Within r2SCAN, Sr7Ca3 [C2/m] is found to have a volume of 51.8 Å³/atom.

Li₂BaGeTeS₃ [Cm] was studied in r²SCAN+rVV10 shifted to the HSE06 gap, where its theoretical onset above band gap equals 0.98 eV, its onset of direct absorption at 10 per μm equals 3.84 eV, its direct absorption at 589 nm equals 0.00 per μm and its efficiency of an ideal solar cell 0.5 μm thick by direct absorption equals 3.1 %.

Within r2SCAN, Hf₂TaGa₂ [P4/mbm] is found to have a net magnetic moment of 0.00 μB/atom.

Within r2SCAN, CoNiZn₄ [Cmmm] is found to have a volume of 14.6 Å³/atom.

HfTi₂Pd₄As₄ [Pm] was studied in r2SCAN, where its nearest neighbours (Pd–As) equals 2.43 Å, its nearest neighbours (Ti–As) equals 2.63 Å and its nearest neighbours (Hf–As) equals 2.64 Å.

Within r2SCAN, La₂CuZn [P4/mmm] is found to have a states at the Fermi level per eV per atom of its element (La 5d) of 1.56, a states at the Fermi level per eV per atom of its element (La 4f) of 0.13, a states at the Fermi level per eV per atom of its element (Cu 3d) of 0.23 and a states at the Fermi level per eV per atom of its element (Zn 3d) of 0.025.

Within r2SCAN, Ti₄Ta₂WMo₂ [P1̄] is found to have a unscreened plasma energy of free electrons of 4.15 eV, a least unscreened plasma energy over polarisations of 3.67 eV, a lowest plasmon of 10.21 eV, a plasmonic quality −ε1/ε2 at 633 nm of 0.24, a sunlight absorbed by an opaque piece of 37 % and a daylight through a 10 nm film of 24 %.

C15H13FO3S [P-1] was studied in r²SCAN+rVV10, where its formation energy equals -0.24 eV/atom.

Within r2SCAN, LaPt₅Ga₂ [Immm] is found to have a states at the Fermi level per eV per atom of its element (La 5d) of 0.67, a states at the Fermi level per eV per atom of its element (La 4f) of 0.067, a states at the Fermi level per eV per atom of its element (Pt 5d) of 0.28, a states at the Fermi level per eV per atom of its element (Ga 4s) of 0.062 and a states at the Fermi level per eV per atom of its element (Ga 4p) of 0.36.

Within r2SCAN, ZrCr₅P₃ [P2₁/m] is found to have a reflectance (450 nm) of 51 %, a reflectance (550 nm) of 54 %, a reflectance (633 nm) of 56 % and a reflectance (650 nm) of 56 %.

Within r2SCAN, CsLiCl2F8 [C2/m] is found to have a theoretical band gap of 3.73 eV.

Within r2SCAN, Cs₂NaBrF₆ [I4/mmm] is found to have a hole mass (in the ab plane) of 3.3 m_e and a hole mass (along c) of 5.3 m_e.